Calculations on grain-boundary diffusion of Mo along the (20-21)[1-210] symmetric tilt boundary of hcp Ru with DFT-PBEsol (remark: the same calculation in r2SCAN missed its lab check) yield a migration barrier of the pair of substitutional Mo and a vacancy on Ru sites (along [1-210]) of 1.46 eV and a migration barrier of the pair of substitutional Mo and a vacancy on Ru sites (along [10-1-4]) of 2.83 eV.